Computed values

Calculations on Pd5Ag3 in Cmmm, #65 with PET-MAD-S 1.6 (machine-learned potential) yield a shear modulus (VRH average) of 45.01 GPa, a VRH Young's modulus of 122.0 GPa, a ν (Hill average) of 0.355, a polycrystalline longitudinal sound velocity of 4.214 km/s, a speed of sound (shear waves, polycrystal) of 1.998 km/s and a Debye characteristic temperature from elastic data of 267.0 K. With HSEsol, we obtain for ZrNi3Zn2 in P-3m1, #164 a DOS within ~0.4 eV of E_F of 0.481 states/eV per atom. With HISS, we obtain for Fe2Co3Pd3 in P-1, #2 a DOS within ~0.4 eV of E_F of 0.291 states/eV per atom, a spin polarization near the Fermi level of -28.61 % and a largest local magnetic moment (spin contribution) of 3.250 Bohr magnetons. Calculations on the (10-10) facet of Ta2Fe3Co in P63/mmc, #194 (film thickness 12.2 Å) with DFT (LDA) yield a DOS within ~0.2 eV of E_F of 1.478 states/eV per atom, a spin polarization near the Fermi level of -13.85 % and a largest local magnetic moment (spin contribution) of 2.477 Bohr magnetons.